Calculations on CHCC* → CHC* + C* on Ru(101̄1) with optB88-vdW//rev-vdW-DF2 (remark: the same calculation in rev-vdW-DF2 missed its lab check) yield an E_TS − E_IS, with the adsorbed reactant as initial state of 1.04 eV.